DFT results

r²SCAN predicts that a free-standing 1.75 nm thick (100) film of CoSi [P213] (32 atomic layers, both faces Co/Si-terminated and cut 0.87 Å above the next Co/Si layer, with 5.2 O atoms/nm² adsorbed in an ordered layer on the top face, 300 K, current along the more conductive in-plane <100> axis, by projection on atomic spheres) (remark: magnetic here, unlike the bulk, perhaps spuriously) has a fraction of the ballistic conductance carried by layer 12 from the top (Co) of 5.7 %, a fraction of the ballistic conductance carried by layer 13 from the top (Co) of 3.0 %, a fraction of the ballistic conductance carried by layer 14 from the top (Si) of 0.2 %, a fraction of the ballistic conductance carried by layer 15 from the top (Si) of 0.2 %, a fraction of the ballistic conductance carried by layer 16 from the top (Co) of 3.8 % and a fraction of the ballistic conductance carried by layer 17 from the top (Co) of 3.4 %.